{"formula": "CuAs2O4", "sg": "P42/mbc", "xc": "r2SCAN+U", "calculated energy gap [eV]": 2.11}
{"formula": "Ge2LaRu2", "sg": "No. 139", "case": "(105) surface plane", "xc": "DFT-PBEsol", "γ_surf [J/m2]": 1.52}